Computed values

We ran transition-state theory on r²SCAN+rVV10 on the reaction [CH3O3S]* + Ru(tmm)(CO)3 → [CH3O3S]Ru(tmm)(CO)2* + CO (Ru(tmm)(CO)3 = tricarbonyl(trimethylenemethane)ruthenium) at a full inhibitor layer of methanesulfonic acid (bound by MeSO3H + OH* → CH3SO3* + H2O; 3.4 per nm²) on amorphous SiO2 with 4.1 OH per nm² (1.45 nm² cell, gas at 10 Pa) (remark: not checked against measurements; from a constrained structure, not a true saddle; one patch of a glass that a learned potential made; the slab has a lower form; with estimated vibrations) and found that its log10 of the net rate per site in s⁻¹ at 150 °C, for this reaction in the absence of competing ones is -23.0, its log10 of the net rate per site in s⁻¹ at 250 °C, for this reaction in the absence of competing ones is -18.9 and its log10 of the net rate per site in s⁻¹ at 350 °C, for this reaction in the absence of competing ones is -16.1.